Compound	Space group	System	Method	Remark	Quadrupole coupling eQVzz/h of ²⁷Al [MHz]	Net spin on the atom (in its Voronoi cell) [electrons]
wurtzite AlN	P63mc	Zr–O complex (ZrAl–ON), charge 0, spin 1, about Cs symmetry, nucleus: Al with 4 N at 1.85 to 1.90 Å, 3.33 Å from the atom with the most spin	DD-PBE0 on HSE06 geometries	the ground state is unsure	-3.21	0.011